DFT results

crystal, symmetry, case, functional, computed Eg [eV], measured
TaNi4Al5(110) surface, "P4/mmm, no. 123", 8.0-Å-thick slab, HSE06, 0.0, -
Zr2PtGe, -, "(010) slab, about 8 Å thick, orientation given in the ordered crystal's axes, with palladium in place of the outermost platinum", HISS, 0.0, -
ZnTiO3, P-1, "(100) surface, 9.9 Å film", r2SCAN, 3.6, bulk ZnTiO3 (R-3): band gap = 3.1 eV
Ta2W, Cmcm, -, mBEEF, 0.0, -
Cd2Hg2STe3(11-20) surface, "R3m, no. 160", 4.5-Å-thick slab, HSE06, 2.3, -
KHfO3, C2/c, "(010) surface, 11.4 Å film", r2SCAN, 0.2, -
ordered MgSe0.5Te0.5(11-20) surface, "P3m1, no. 156", 13.2-Å-thick slab, HISS, 3.6, -
CsTaSBr4(100) surface, "C2, no. 5", 11.3-Å-thick slab, HSE06, 3.1, -